DFT results

At the r2SCAN+rVV10 level, a random mixed crystal of LaCo0.25Ru0.75Si [P4/nmm] shows a formation energy from the elements of -0.78 eV/atom.